DFT results

Compound & System & Method & Remark & Core-level F 1s binding energy (from the vacuum level of the adsorbate-free surface, calibrated to one measured line) [eV] \\
\hline
hydroxylated α-Al2O3(0001) surface with 15.3 bridging OH groups per nm² & F atom (bonded to W; accepting an H bond from O; one of 4 alike) of intact adsorbed WOF4, coverage 0.73 per nm² & r2SCAN ΔSCF on r2SCAN+rVV10 geometries & its lab check passed, but had no case like this; less sure, as electrons probably drifted into a level that the hole pulls down & 690.87 \\